DFT results

crystal & functional & interface energy [J/m²] \\
\hline
TiNi2Ga on GaN(0001) & r²SCAN & 2.03 \\